1. La-Co-Zn-Bi compound La2CoZnBi (P4/mmm), Bi_Co (q = 0), 30 atoms/cell: GGA-PBEsol density of states within about 0.4 eV of the Fermi level 0.436 states/eV per atom
2. triclinic CaGe2O5, Ba_Ca, sublattice concentration 1/4: HSE substitution energy 1.15 eV
3. Ni-In compound Ni7In3 (C2/m), (010) surface, 3.8 Å thin film: BLYP (remark: doubtful: the average over energy may be far from the value at the Fermi level itself, and can even change the other way) density of states within about 0.2 eV of the Fermi level 1.296 states/eV per atom
4. Mg2SeTe (I-42d), (110) surface, 13.1 Å film: HSE theoretical smallest direct gap 3.405 eV
5. MgIr2 (P63/mmc), (10-10) surface, 8.9 Å film: r²SCAN work function 4.13 eV
6. Ag6ZrSnSe8 (Amm2): PET-OMat-S (machine-learned potential) formation energy -0.32 eV per atom
7. SrPd6Si4 (strontium palladium silicide) (P-6m2): GGA-PBEsol density of states within about 0.4 eV of the Fermi level 0.377 states/eV per atom
8. P2SiZr (P1), As_P (next to 1 Si), sublattice concentration 1/14: HISS density of states within about 0.4 eV of the Fermi level 0.047 states/eV per atom